Computed values

Y-Cu-In compound Y$_{2}$Cu$_{2}$In (space group P4/mbm) by r²SCAN, from the optical spectrum → plasma energy of the free electrons 4.01 eV
Cu$_{3}$Cr$_{4}$Te$_{8}$ (copper chromium telluride) (space group Imm2) by r²SCAN, from the optical spectrum → plasma energy of the free electrons 2.17 eV
Cu2TmGe2 (space group I4/mmm, no. 139) by r²SCAN+rVV10, from the optical spectrum → plasma energy of the free electrons 4.77 eV
MgZr$_{2}$N$_{3}$ (magnesium zirconium nitride) (space group Pnma) by r²SCAN, from the optical spectrum → plasma energy of the free electrons 4.72 eV
Ni$_{3}$Bi$_{2}$S$_{2}$ (nickel bismuth sulfide) (space group C2/m) by r²SCAN, from the optical spectrum → plasma energy of the free electrons 3.82 eV
Ti-Cu-In compound TiCuIn (space group Cmcm) by r²SCAN, from the optical spectrum → plasma energy of the free electrons 2.58 eV
Zr-Ni-Cu compound Zr$_{2}$Ni$_{2}$Cu (space group Immm) by r²SCAN, from the optical spectrum → plasma energy of the free electrons 4.06 eV
Li5Ni3N3 (space group P-62m) by r²SCAN, from the optical spectrum → plasma energy of the free electrons 5.11 eV
Sc4Ru7Ge6 (space group Im-3m) by r²SCAN, from the optical spectrum → plasma energy of the free electrons 2.26 eV
ScHf3N4 (space group Cmmm) by r²SCAN, from the optical spectrum → plasma energy of the free electrons 7.50 eV
Sc4Ni3Al16 (space group P4/mmm) by r²SCAN, from the optical spectrum → plasma energy of the free electrons 3.14 eV
Rh5Cu (space group P4/mmm) by r²SCAN, from the optical spectrum → plasma energy of the free electrons 7.11 eV